DFT results

Q: What does HSE06 give for an O vacancy near the interface of nitrided SiO2 on 4H-SiC(11-20) (2-coordinated site (all Si) in amorphous SiO2, 5.3 Å away from interface 1) (remark: one site in one model; one charge is only metastable; this method missed its lab check)?
A: The transition level above valence band of amorphous SiO2 (+1/0) is 1.68 eV and the transition level below conduction band of amorphous SiO2 (+1/0) is 5.79 eV.